Compound	Space group	System	measured	Method	Remark	Result
In2NbO3	P1	-	-	DFT-r2SCAN	-	theoretical density 6.38 g cm⁻³; E<sub>compound</sub> − E<sub>competing</sub> phases 26 meV atom⁻¹; atomisation energy per atom 5.23 eV per atom; density of states at the Fermi level 0.15 per eV per atom
AuCrCuO<sub>5</sub>	Pna2<sub>1</sub>	-	-	r²SCAN+U	-	volume per atom 15 Å3/atom
Mg5B4	P6/mmm	-	-	DFT-r2SCAN	-	ΔH<sub>f</sub> 0.0 eV per atom
Os<sub>2</sub>Te<sub>2</sub>Tm<sub>5</sub>	Cmce	-	-	r²SCAN+rVV10	-	volume per atom 25 Å3/atom
perovskite potassium tantalate	-	-	density 7.022 g/cm³ (cubic perovskite, calculated from crystal structure)	DFT-r2SCAN	-	theoretical density 7.01 g cm⁻³; E<sub>compound</sub> − E<sub>competing</sub> phases -86 meV atom⁻¹; atomisation energy per atom 6.39 eV per atom
Cr<sub>6</sub>Ge<sub>6</sub>HfTi<sub>5</sub>	P2<sub>1</sub>/m	-	-	DFT-r2SCAN	-	volume per atom 15 Å3/atom
Mn<sub>2</sub>TiW(110) slab	Fm-3m	ISPIN = 1	-	DFT-r2SCAN	-	surface energy σ 3.4 J/m^2
GeIr<sub>2</sub>O<sub>7</sub>	P4<sub>2</sub>/mnm	-	-	r²SCAN+rVV10	the magnetic order is undecided	net spin moment 0.0 μB/atom
CuFeN<sub>4</sub>Si<sub>2</sub>	Pc	-	-	r²SCAN+rVV10	-	max. atomic moment 3.55 μB; μ_0M_s 0.00 T; energy of the lowest non-ferromagnetic order relative to the ferromagnetic state -11 meV per magnetic atom
Au<sub>2</sub>GeTa<sub>2</sub>	I4/mmm	-	-	DFT-r2SCAN	-	theoretical density 16.26 g cm⁻³; E<sub>compound</sub> − E<sub>competing</sub> phases 188 meV atom⁻¹; atomisation energy per atom 5.38 eV per atom; density of states at the Fermi level 0.59 per eV per atom
RbTiTe2	R-3m	(11-23) surface	-	DFT-r2SCAN	perhaps lowered by a distortion	surface energy σ 0.2 J/m^2
PF3	P212121	-	-	r²SCAN+rVV10	-	theoretical density 2.33 g cm⁻³; atomisation energy per atom 4.06 eV per atom